Within r²SCAN, AlO (Immm) is found to have a volume of 12.5 Å³ per atom.
triclinic Sr₂Sc₂Si₂PN₅ (P1) was studied in GGA-PBEsol, where its formation energy equals -1.29 eV per atom.